{"compound": "GaBP2", "space_group": "P3m1", "system": "+2% uniaxial strain along [1-100]", "method": "WC", "calculated direct gap Eg,dir [eV]": 0.848}
{"compound": "N6Zn", "space_group": "C2, no. 5", "system": "+3% uniaxial strain along [100], other dimensions held", "method": "vdW-DF-cx", "calculated direct gap Eg,dir [eV]": 3.640}
{"compound": "Al4As3Bi", "space_group": "Amm2", "method": "DFT-HSE06", "calculated direct gap Eg,dir [eV]": 0.869}
{"compound": "TiSn3S5Se3", "space_group": "R3m", "system": "on the lattice of ZrSn3S5Se3", "method": "DFT-HSE06", "calculated direct gap Eg,dir [eV]": 0.921}
{"compound": "HfO5Sc2", "space_group": "C2/c, no. 15", "system": "on the lattice of Lu2HfO5", "method": "PBE0+SOC", "calculated direct gap Eg,dir [eV]": 6.516}
{"compound": "BaVPO6", "space_group": "P312", "system": "on the lattice of BaVAsO6", "method": "GW (G₀W₀@r2SCAN)", "calculated direct gap Eg,dir [eV]": 2.925}
{"compound": "Cd2GaBiO6", "space_group": "R3", "method": "DFT-HSE06", "calculated direct gap Eg,dir [eV]": 1.522}
{"compound": "Ga3AlPAs3", "space_group": "P3m1", "system": "-1% biaxial strain in the (0001) plane", "method": "DFT-r2SCAN", "calculated direct gap Eg,dir [eV]": 1.429}
{"compound": "BIn2P3", "space_group": "I-4m2, no. 119", "system": "-1.5% uniaxial strain along [001]", "method": "DFT-HSE06", "calculated direct gap Eg,dir [eV]": 1.058}
{"compound": "21R-carborundum", "space_group": "R3m, no. 160", "method": "HISS", "calculated direct gap Eg,dir [eV]": 4.561, "measured": "SiC (3C, F-43m): smallest direct gap 6.0 eV (298 K)"}
{"compound": "Pb3Zn2Se5", "space_group": "R3m", "method": "r2SCAN+rVV10", "calculated direct gap Eg,dir [eV]": 1.055}
{"compound": "Be4Se3O", "space_group": "P-43m", "system": "+2% uniaxial strain along [110], other dimensions held", "method": "DFT-HSE06", "calculated direct gap Eg,dir [eV]": 2.567}
{"compound": "Be3Se4Sn3Te2", "space_group": "P3m1, no. 156", "method": "DFT-HSE06", "calculated direct gap Eg,dir [eV]": 1.194, "hole eff. mass (directional harmonic avg.) [m_0]": 0.371}
{"compound": "Bi2RbS4Tl", "space_group": "C2, no. 5", "system": "on the lattice of CsRbBi2S4", "method": "optB86b-vdW", "calculated direct gap Eg,dir [eV]": 1.499}
{"compound": "Al3Bi4In", "space_group": "Cm, no. 8", "system": "on the lattice of InAl3Sb4", "method": "r2SCAN+D4", "calculated direct gap Eg,dir [eV]": 0.202}
{"compound": "C2SiTi", "space_group": "Pmc21, no. 26", "method": "DFT-HSE06", "calculated direct gap Eg,dir [eV]": 1.491}